DD-PBE0 on HSE06 geometries gives Sc on Al's site in alpha-Al2O3 (R-3c) (charge +1, spin 1/2, about C1 symmetry, nucleus: Al with 6 O at 1.82 to 2.01 Å, 2.01 Å from the atom with the most spin) (remark: the isotropic part lacks core polarization) an isotropic component of the aluminum-27 hyperfine interaction of -9.26 MHz and a ²⁷Al dipolar hyperfine coupling b (A∥ = a_iso + 2b) of 0.78 MHz. PBEsol on HSE06 geometries predicts that Be on Al's site next to Ti on Al's site in wurtzite AlN (P63mc) (charge -1, spin 1/2, about Cs symmetry, nucleus: Al with 4 N at 1.88 to 1.90 Å, 2.94 Å from the atom with the most spin, mean of 2 alike) (remark: the isotropic part lacks core polarization) has an isotropic component of the aluminum-27 hyperfine interaction of 17.5 MHz and a ²⁷Al dipolar hyperfine coupling b (A∥ = a_iso + 2b) of 0.47 MHz.